Calculated properties

RbCaAsO4 in Cmcm | DFT-HSE06 | calculated Eg 5.56 eV
Mg3Te2Se in Cc | r2SCAN+rVV10 | stiffness coefficient c11 66.1 GPa | stiffness coefficient c12 32.7 GPa | stiffness coefficient c13 28.2 GPa | stiffness coefficient c22 65.9 GPa | stiffness coefficient c23 28.5 GPa | stiffness coefficient c33 69.8 GPa
CaYAuSe3 in P21/m | DFT-r2SCAN | per-atom electron population of the occupied Y(4d) states 1.9 | per-atom electron population of the occupied Au(5d) states 9.7 | centre of gravity of the occupied Au 5d states with respect to the Fermi energy -4.36 eV | per-atom electron population of the occupied Se(4p) states 4.9 | centre of gravity of the occupied Se 4p states with respect to the Fermi energy -2.98 eV
CrFeRh6 in P4/mmm | DFT-r2SCAN | calculated Eg 0.00 eV
BaAl2(P2O7)2 in P-1 | DFT-r2SCAN | principal EFG component Vzz at the Ba site 15.3 ×10²¹ V/m² | asymmetry parameter η of the Ba EFG tensor 0.68 | Ba quadrupolar coupling constant CQ (absolute value) 87.1 MHz | maximum barium nuclear quadrupole resonance (NQR) frequency 46.8 MHz | principal EFG component Vzz at the Al site -0.36 ×10²¹ V/m² | asymmetry parameter η of the Al EFG tensor 0.23
Rb3GeS3 in C2/m | r2SCAN+rVV10 | hole eff. mass (2° from ab-plane normal) 1.1 mₑ | hole effective mass along the b axis 1.6 mₑ | hole effective mass at 2 degrees from the crystallographic a direction 6.2 mₑ
ScMgPtCu in F-43m | DFT-r2SCAN | formation energy per atom -0.71 eV/atom
NdPmAl2O6 in Imm2 | r2SCAN shifted to the HSE06 gap | real part of the refractive index for E ∥ a at 589 nm 2.01 | b-axis refractive index at 589 nm 1.99 | index of refraction for c-polarized light (589 nm) 2.04
Ti4Ru3Pt in Pmmm | DFT-r2SCAN | Im ε_inter at ħω = 0.5 eV 65 | Im ε_inter at ħω = 0.75 eV 36 | Im ε_inter at ħω = 1 eV 26 | Im ε_inter at ħω = 1.25 eV 22 | Im ε_inter at ħω = 1.5 eV 23 | Im ε_inter at ħω = 2 eV 26
Sc2ZrAl2 in Cmcm | DFT-r2SCAN | principal EFG component Vzz at the Zr site -3.46 ×10²¹ V/m² | asymmetry parameter η of the Zr EFG tensor 0.13 | Zr quadrupolar coupling constant CQ (absolute value) 14.7 MHz | maximum zirconium nuclear quadrupole resonance (NQR) frequency 4.41 MHz
Ag4Au4Bi in I4/mmm | DFT-r2SCAN | Im ε_inter at ħω = 0.5 eV 79 | Im ε_inter at ħω = 0.75 eV 46 | Im ε_inter at ħω = 1 eV 36 | Im ε_inter at ħω = 1.25 eV 32 | Im ε_inter at ħω = 1.5 eV 30 | Im ε_inter at ħω = 2 eV 17
BaPuO4 in Pbcm | r2SCAN+U | per-atom electron population of the occupied Ba(5p) states 5.9 | occupied Ba 5p band center relative to the valence band maximum -11.04 eV | per-atom electron population of the occupied Pu(6d) states 1.6 | occupied Pu 6d band center relative to the valence band maximum -3.69 eV | per-atom electron population of the occupied Pu(5f) states 4.8 | occupied Pu 5f band center relative to the valence band maximum -2.05 eV